Task: estimate the DFT-r2SCAN result for an isolated 1.22 nm thick (100) slab of cubic PtAl (P2₁3, #198) (10 atomic layers, both faces Al/Pt-terminated and cut 0.92 Å above the next Al/Pt layer, with 4.2 N atoms/nm² adsorbed in an ordered layer on the top face, 300 K, current along the more conductive in-plane <100> axis, by projection on atomic spheres) (remark: the adsorbed layer is unstable against desorbing as molecules).
Answer: relative contribution of atomic layer 6 from the top (aluminum and platinum) to the ballistic conductance 8.2 %, relative contribution of atomic layer 7 from the top (aluminum and platinum) to the ballistic conductance 9.0 %, relative contribution of atomic layer 8 from the top (aluminum and platinum) to the ballistic conductance 7.7 %, relative contribution of atomic layer 9 from the top (aluminum and platinum) to the ballistic conductance 13.0 % and relative contribution of atomic layer 10 from the top (aluminum and platinum) to the ballistic conductance 12.8 %

Q: What does DFT-r2SCAN give for an isolated 1.31 nm thick (0001) slab of hexagonal TaSi₂ (P6₂22, #180) (6 atomic layers, 300 K, current along [11-20], by projection on atomic spheres)?
A: The relative contribution of atomic layer 1 from the top (tantalum and silicon) to the ballistic conductance is 27.3 %, the relative contribution of atomic layer 2 from the top (tantalum and silicon) to the ballistic conductance is 12.1 %, the relative contribution of atomic layer 3 from the top (tantalum and silicon) to the ballistic conductance is 11.6 %, the relative contribution of atomic layer 4 from the top (tantalum and silicon) to the ballistic conductance is 8.1 %, the relative contribution of atomic layer 5 from the top (tantalum and silicon) to the ballistic conductance is 12.6 % and the relative contribution of atomic layer 6 from the top (tantalum and silicon) to the ballistic conductance is 28.4 %.

Q: What does DFT-r2SCAN give for a free-standing 1.18 nm thick (100) film of ScAl (Pm-3m) (7 atomic layers, both faces Al-terminated, 300 K, current along [010], by projection on atomic spheres)?
A: The ballistic conductance projected onto layer 1 from the top (Al), normalised to the total is 4.8 %, the ballistic conductance projected onto layer 2 from the top (Sc), normalised to the total is 27.9 %, the ballistic conductance projected onto layer 3 from the top (Al), normalised to the total is 3.5 % and the ballistic conductance projected onto layer 4 from the top (Sc), normalised to the total is 27.6 %.

Task: estimate the DFT-PBEsol result for an isolated 1.13 nm thick (111) slab of cubic Pt (Fm-3m, #225) (5 atomic layers, with 7.5 O atoms/nm² adsorbed in an ordered layer on the top face, 300 K, current along [10-1], by projection on atomic spheres).
Answer: ballistic conductance fraction on the O adatoms 1.3 %, layer-resolved ballistic conductance fraction (layer 1 from the top) 9.8 %, layer-resolved ballistic conductance fraction (layer 2 from the top) 19.4 %, layer-resolved ballistic conductance fraction (layer 3 from the top) 22.0 %, layer-resolved ballistic conductance fraction (layer 4 from the top) 25.4 % and layer-resolved ballistic conductance fraction (layer 5 from the top) 22.2 %

Task: estimate the DFT-r2SCAN result for an isolated 3.07 nm thick (100) slab of cubic CoSi (P2₁3, #198) (56 atomic layers, both faces Co/Si-terminated and cut 1.32 Å above the next Co/Si layer, 300 K, current along the less conductive in-plane <100> axis, by projection on atomic spheres) (remark: magnetic here, unlike the bulk, perhaps spuriously; functionals differ widely on its moments).
Answer: ballistic conductance projected onto layer 7 from the top (Co), normalised to the total 2.1 %, ballistic conductance projected onto layer 8 from the top (Si), normalised to the total 0.1 %, ballistic conductance projected onto layer 9 from the top (Si), normalised to the total 0.1 %, ballistic conductance projected onto layer 10 from the top (Co), normalised to the total 2.7 %, ballistic conductance projected onto layer 11 from the top (Co), normalised to the total 2.4 % and ballistic conductance projected onto layer 12 from the top (Si), normalised to the total 0.1 %

Task: estimate the DFT-r2SCAN result for an isolated 0.68 nm thick (11-20) slab of hexagonal Ru (P6₃/mmc, #194) (5 atomic layers, with 5 O atoms/nm² adsorbed in an ordered layer on the top face, 300 K, current along [0001], by projection on atomic spheres) (remark: magnetic here, unlike the bulk, perhaps spuriously; functionals differ widely on its moments).
Answer: ballistic conductance fraction on the O adatoms 1.2 %, layer-resolved ballistic conductance fraction (layer 1 from the top) 17.7 %, layer-resolved ballistic conductance fraction (layer 2 from the top) 18.5 %, layer-resolved ballistic conductance fraction (layer 3 from the top) 19.6 %, layer-resolved ballistic conductance fraction (layer 4 from the top) 20.2 % and layer-resolved ballistic conductance fraction (layer 5 from the top) 22.8 %

Task: estimate the DFT-r2SCAN result for an isolated 2.08 nm thick (0001) slab of trigonal Pt₂Al₃ (P-3m1, #164) (20 atomic layers, both faces Al-terminated and cut 0.97 Å above the next Pt layer, 300 K, current along [11-20], by projection on atomic spheres).
Answer: ballistic conductance projected onto layer 1 from the top (Al), normalised to the total 1.8 %, ballistic conductance projected onto layer 2 from the top (Pt), normalised to the total 9.9 %, ballistic conductance projected onto layer 3 from the top (Al), normalised to the total 1.7 %, ballistic conductance projected onto layer 4 from the top (Pt), normalised to the total 9.4 %, ballistic conductance projected onto layer 5 from the top (Al), normalised to the total 1.3 % and ballistic conductance projected onto layer 6 from the top (Al), normalised to the total 1.5 %

Task: estimate the DFT-r2SCAN result for an isolated 4.01 nm thick (110) slab of cubic RuAl (Pm-3m, #221) (19 atomic layers, 300 K, current along [001], by projection on atomic spheres) (remark: a slightly lower magnetic state may exist).
Answer: relative contribution of atomic layer 7 from the top (aluminum and ruthenium) to the ballistic conductance 5.1 %, relative contribution of atomic layer 8 from the top (aluminum and ruthenium) to the ballistic conductance 5.3 %, relative contribution of atomic layer 9 from the top (aluminum and ruthenium) to the ballistic conductance 5.3 % and relative contribution of atomic layer 10 from the top (aluminum and ruthenium) to the ballistic conductance 5.2 %

Q: What does DFT-r2SCAN give for an isolated 0.65 nm thick (111) slab of cubic Al₂Sc (Fd-3m, #227) (5 atomic layers, both faces Al-terminated and cut 1.64 Å above the next Sc layer, 300 K, current along [10-1], by projection on atomic spheres) (remark: very sensitive to the Fermi level)?
A: The ballistic conductance projected onto layer 1 from the top (Al), normalised to the total is 12.8 %, the ballistic conductance projected onto layer 2 from the top (Sc), normalised to the total is 36.9 % and the ballistic conductance projected onto layer 3 from the top (Al), normalised to the total is 0.6 %.

Task: estimate the DFT-r2SCAN result for an isolated 0.75 nm thick (101) slab of tetragonal CuAl₂ (I4/mcm, #140) (12 atomic layers, both faces Al-terminated and cut 0.34 Å above the next Cu layer, with 4.3 O atoms/nm² adsorbed in an ordered layer on the top face, 300 K, current along [1-1-1], by projection on atomic spheres).
Answer: ballistic conductance fraction on the O adatoms 4.1 %, ballistic conductance projected onto layer 1 from the top (Al), normalised to the total 6.2 %, ballistic conductance projected onto layer 2 from the top (Cu), normalised to the total 13.2 %, ballistic conductance projected onto layer 3 from the top (Al), normalised to the total 4.6 %, ballistic conductance projected onto layer 4 from the top (Al), normalised to the total 3.3 % and ballistic conductance projected onto layer 5 from the top (Cu), normalised to the total 14.1 %